compound, space group, system, theory, result
Cs2CoCl5F, I4mm, -, WC, net magnetization 0.1 μB per atom
SnSb, R3m, in the BiSb lattice, r²SCAN, N(E) within ~0.2 eV of EF 0.518 states/eV per atom; average vF 8.840 10⁵ m/s